{"formula": "transfer of one chlorine atom from AlCl3* to the surface, leaving AlCl2*, on Al/Co-terminated CoAl(110) at an initial coverage of 14.3 Al* per nm²", "case": "slab area 0.91 × 10⁻¹⁴ cm² per cell", "xc": "harmonic transition-state theory on rev-vdW-DF2", "remark": "this method missed its lab check on clean surfaces' barriers; may be too fast, as any rise to the separated fragments isn't counted", "base-10 logarithm of the forward reaction rate constant in s⁻¹ at 200 °C": 11.2, "base-10 logarithm of the forward reaction rate constant in s⁻¹ at 300 °C": 11.5, "base-10 logarithm of the forward reaction rate constant in s⁻¹ at 400 °C": 11.7, "log10 of the reaction probability per incident gas molecule at 300 °C": 0.0}